First-principles data

## anti-K2NiF4-type OP2Sr4
LAK results
remark: doubtful: it includes the strain energy of another functional's geometry
formation enthalpy: -1.74 eV/atom

## intermetallic MnFe6Pt (P4/mmm, #123)
GGA-PBE results
formation enthalpy: -0.02 eV/atom

## manganese titanium nitride (MnTiN2) (P6_3/mmc, #194)
SevenNet-l3i5 (machine-learned potential) results
remark: not the ground state
formation enthalpy: -0.90 eV/atom

## FeGeO6Si (P2, #3)
GGA-PBEsol results
remark: doubtful: it includes the strain energy of another functional's geometry
formation enthalpy: -1.64 eV/atom

## indium tantalum selenide (InTaSe4) (P-6m2, #187)
PET-OMat-S (machine-learned potential) results
remark: doubtful: it includes the strain energy of another functional's geometry
formation enthalpy: -0.39 eV/atom

## BeTe (Fm-3m)
PET-OMAD-S (machine-learned potential) results
formation enthalpy: 0.08 eV/atom

## Tm4MgHgS8 (F-43m)
MACE-MPA-0 (machine-learned potential) results
formation enthalpy: -1.72 eV/atom

## rubidium tantalum oxide (Rb3TaO8) (I-42m, #121)
MACE-MPA-0 (machine-learned potential) results
formation enthalpy: -1.61 eV/atom

## GeO8SiSn2 (I-4, #82)
GGA-PBEsol results
remark: doubtful: it includes the strain energy of another functional's geometry
formation enthalpy: -1.78 eV/atom

## HfO6PbSrZr (F-43m, #216)
GGA-PBEsol results
formation enthalpy: -2.98 eV/atom

## AsBaCo2O8P (R3, #146)
GGA-PBE results
formation enthalpy: -1.74 eV/atom

## Hg7S5Se2 (I-4m2)
PBE+D3 results
formation enthalpy: -0.31 eV/atom

## LaFe2Si2 (I4/mmm)
revPBE results
remark: doubtful: it includes the strain energy of another functional's geometry
formation enthalpy: -0.56 eV/atom

## lanthanum titanium cobalt sulfide (La2TiCoS6) (Fm-3m, #225)
GGA-PBE results
remark: doubtful: it includes the strain energy of another functional's geometry
formation enthalpy: -1.35 eV/atom

## hafnium zirconium nitride (HfZrN2) (P-6m2, #187)
optB88-vdW results
remark: doubtful: it includes the strain energy of another functional's geometry
formation enthalpy: -1.93 eV/atom

## BGaN3Sc (P-3m1, #164)
PET-OMat-S (machine-learned potential) results
formation enthalpy: -0.27 eV/atom